Calculations on an O atom (bonded to 1 Ga and 2 Zn; 3.09 Å from the defect) at an O vacancy (charge +2; the missing O was bonded to 1 Ga and 2 Zn; nearest metals Zn at 2.3 Å, Zn at 2.6 Å, Zn at 2.7 Å, Zn at 2.7 Å and Ga at 3.1 Å) in amorphous gallium zinc oxide with an atomic Ga:Zn ratio of 1:5 with LAK on r²SCAN geometries (remark: such values missed their lab check; a learned potential made the glass; includes a lasting rearrangement of the glass; the sign means little, as η is near 1) yield a C_Q (e²qQ/h) of ¹⁷O of -3.45 MHz. With r2SCAN meta-GGA, we obtain for a Zn atom (bonded to 4 O; 3.60 Å from the defect) at an O vacancy (charge 0; the missing O was bonded to 1 In and 2 Ga; nearest metals Ga at 1.6 Å, Ga at 1.8 Å, In at 2.3 Å, Zn at 2.9 Å and Zn at 3.0 Å) in amorphous InGaZnO4 (remark: not checked against measurements; a learned potential made the glass; with the core hole its sign may differ) an initial-state Zn 1s core-level shift (CLS) from the mean Zn binding energy in the defect-free film of 0.04 eV and a change in the atom's initial-state Zn 1s binding energy on introducing the defect of -0.04 eV. Calculations on a surface Ru atom (bonded to H, 6 Al and 4 Ru; level with the adsorbate-free surface's top heavy atom; one of 2 alike) beside reacted GeH4 (split into GeH2 (on Ru) and 2 × H (on Ru)) on bare, unpassivated (110) RuAl (areal coverage of 1.00 per square nanometer) with r²SCAN ΔSCF on r²SCAN+rVV10 geometries (remark: its lab check passed, but had no case like this; other products may be lower) yield a XPS chemical shift of Ru 3d5/2 from the substrate component of -0.02 eV, an initial-state contribution to the Ru 3d5/2 core-level shift relative to the substrate peak of 0.11 eV and a core-hole screening contribution to the Ru 3d5/2 BE shift relative to the substrate signal of -0.13 eV. With r²SCAN + spin-orbit coupling + Boltzmann transport with a constant relaxation time, we obtain for GeLuRh (Pnma, No. 62) (r2SCAN cell and atomic positions, with c > a > b) (remark: the same calculation in r2SCAN missed its lab check on Hall coefficients for a constant mean free path) an ordinary Hall effect (OHE) coefficient in a weak a-axis magnetic field at 295 K (negative for electrons) of 3.45 ×10⁻¹⁰ m³/C, a weak-field ordinary Hall coefficient at 295 K with the magnetic field along the b axis of 2.44 ×10⁻¹⁰ m³/C, a normal Hall coefficient at 295 K in a weak magnetic field parallel to c (negative for n-type conduction) of -3.10 ×10⁻¹⁰ m³/C and a direction-averaged ordinary low-field Hall coefficient RH at 295 K (negative for electrons) of 0.930 ×10⁻¹⁰ m³/C. Calculations on P(i) in monoclinic HfO2 (P2_1/c, No. 14) with HSE06 hybrid DFT (remark: a lower state may be missing; this method missed its lab check) yield an upper limit of the stable charge-state range of 5 e and a lowest stable charge state q of -3 e. Calculations on the gas-phase dissociation SnHEt2 → SnHEt + C2H5 with ωB97M-V//ωB97X-D3(BJ) (remark: not checked against measurements) yield a bond dissociation energy (BDE) at 0 K of 1.53 eV. Calculations on a lone Ru atom adsorbed on W(110) with both in-plane lattice constants expanded by 3% with transition-state theory on RPBE with r²SCAN+rVV10's prefactor (remark: not checked against measurements) yield a k_hop per path along the easiest direction (T = 25 °C) of 0.057 s⁻¹, a k_hop per path along the easiest direction (T = 100 °C) of 28 s⁻¹, a k_hop per path along the easiest direction (T = 250 °C) of 34000 s⁻¹ and a k_hop per path along the easiest direction (T = 400 °C) of 1.7e+06 s⁻¹. Calculations on HfO2:(Ba,Mo) in the polar Pca2₁ phase, on 6.25% and 6.25% of cation sites respectively (zero pressure, one Hf28Ba2Mo2O64 SQS) with r²SCAN+rVV10 yield an average AIM (Bader) charge of Ba of 1.55 e, an average AIM (Bader) charge of Hf of 2.72 e, an average AIM (Bader) charge of Mo of 2.83 e and an average AIM (Bader) charge of O of -1.33 e. Calculations on a free-standing brookite TiO2(100) slab with 2 cation layers (indexed with a = 9.2 Å, b = 5.4 Å, c = 5.1 Å, no adsorbates) with one-shot HSE06 on r²SCAN+rVV10 orbitals and geometries (remark: not checked against measurements; the film left that phase as it relaxed, and what it became depends on the search; one-shot gaps come out too wide in this compound; the k-mesh can miss a band edge) yield an Eea averaged over the two sides of 3.82 eV and a computed energy band gap (counting any surface states) of 5.55 eV. Calculations on oxygen-vacancy–nitrogen complex near the interface of an amorphous HfO2 film on amorphous InGa3Zn2O8 (z = 0.1 Å into amorphous HfO2, with z = 0 at interface 2) with HISS (remark: one site in one model; a metastable level in HSE06; the same calculation in HSE06 missed its lab check) yield a defect level (0/-1) above EV of a-InGa3Zn2O8 of 2.26 eV. With r2SCAN meta-GGA, we obtain for an In atom (bonded to 5 O at 2.05 to 2.30 Å) in a-In–Ga–Zn–O with cation ratio In:Ga:Zn = 4:1:1 (defect-free, melt-quenched sample 4) (remark: such values missed their lab check, which had only other elements; a learned potential made the glass; the sign means little, as η is near 1) a ¹¹⁵In C_Q of 275 MHz and an electric field gradient asymmetry parameter of 0.92. Calculations on an In atom (bonded to 5 O; 3.94 Å from the defect) at interstitial H (charge -1; as a hydroxyl; nearest metals Zn at 2.5 Å, In at 2.7 Å, Zn at 2.7 Å, In at 3.0 Å and Ga at 3.1 Å) in a-In–Ga–Zn–O with cation ratio In:Ga:Zn = 2:2:1 with LAK on r²SCAN geometries (remark: such values missed their lab check, which had only other elements; a learned potential made the glass; metals trap two of the electrons, and in HSE06 such forms are almost never as stable as charge +1; the sign means little, as η is near 1) yield a ¹¹⁵In C_Q of 208 MHz. Calculations on gaseous In(acac)3⁻ (doublet, anion of: tris(acetylacetonato)indium) with ωB97X-D3(BJ) yield a minimum In–O distance between central atom and ligand of 2.051 Å, a longest In–O distance from the central atom to a ligand of 2.220 Å, a smallest ∠(O–In–O) of 81 deg and a largest oxygen–indium–oxygen bond angle of 173 deg. Calculations on HgPbSr (P6_3mc, No. 186) (r²SCAN geometry) with HSE06 + Boltzmann transport with a constant relaxation time (remark: the same calculation in r2SCAN missed its lab check on Hall coefficients for a constant mean free path) yield an ordinary Hall effect (OHE) coefficient in a weak a-axis magnetic field at 295 K (negative for electrons) of -43.3 ×10⁻¹⁰ m³/C, a normal Hall coefficient at 295 K in a weak magnetic field parallel to c (negative for n-type conduction) of -101 ×10⁻¹⁰ m³/C and a direction-averaged ordinary low-field Hall coefficient RH at 295 K (negative for electrons) of -62.5 ×10⁻¹⁰ m³/C. With scalar-relativistic LDA, we obtain for an isolated neutral W–Au atom pair (zero of energy at infinitely separated atoms, lowest electronic state obtained) (remark: not checked against measurements) an interaction potential at an internuclear distance of 1 Å of 307.6 eV. With PBEsol on r²SCAN+rVV10 geometries, we obtain for ferroelectric orthorhombic (Pca2_1) Hf0.5Zr0.5O2(111) sandwiched between short-circuited Al(111) electrodes (6 cation layers thick, ordered alloy, fcc Al strained to match the film, abrupt interfaces, single domain, polarization relative to cubic fluorite) (remark: the same calculation in r2SCAN+rVV10 missed its lab check; includes any change in the interface's bonding) a ferroelectric modulation of the electron barrier height (polarisation away from minus towards the electrode) of -0.08 eV.